Simulation summary

Q: What does LC-ωPBE-D3(BJ)/SMD//B3LYP-D4 give for the aqueous cleavage of the Si-N bond of Si(NH2)2F-NHSiH3 (a cluster model of silicon nitride) by acetic acid (3 further explicit waters, etchant at 1 mol/L, associative path) (remark: this method missed its lab check; in ωB97M-V/SMD it lies below a neighboring minimum, so is no barrier from that side)?
A: The Gibbs free energy change from the isolated reactants to the second transition state (hydrogen transfer) at 25 °C is -7.6 kJ mol⁻¹ and the Gibbs free energy of TS5 (H transfer) relative to the separated reactants at 25 °C is -17.3 kJ mol⁻¹.

Task: estimate the r2SCAN-D4/SMD//B3LYP-D4 result for Si-O acid hydrolysis of Si(NH2)2(OH)-OSiH3 (SiON cluster model) by H3O⁺(aq) (3 added explicit waters, c(etchant) = 1 mol/L, along the associative path) (remark: this method missed its lab check; in ωB97M-V/SMD it lies below a neighboring minimum, so is no barrier from that side).
Answer: Gibbs free energy change from the isolated reactants to the second transition state (hydrogen transfer) at 25 °C -18.4 kJ mol⁻¹